[PET-MAD-S 1.6 (machine-learned potential)] Al4C2Ge [R3m]: lowest zone-center optical phonon frequency (negative if imaginary) = 67.28 cm⁻¹